According to r2SCAN meta-GGA, Ba2NiPtN [P4/mmm] has a N 2p orbital occupancy per atom of 4.4 and a N 2p-band center vs. EF (occupied states) of -3.68 eV.